{"formula": "amorphous InGaZnO4 (cooled at 270 K/ps)", "case": "O atom (bonded to 1 In and 2 Ga; 2.29 Å from the defect) at an O vacancy (charge +2; the missing O was bonded to 2 In and 1 Ga; nearest metals Ga at 2.1 Å, In at 2.4 Å, In at 2.8 Å, Ga at 3.5 Å and In at 3.8 Å)", "xc": "HSE06 on r²SCAN geometries", "remark": "such values missed their lab check; a learned potential made the glass; includes a lasting rearrangement of the glass", "¹⁷O C_Q [MHz]": 6.22}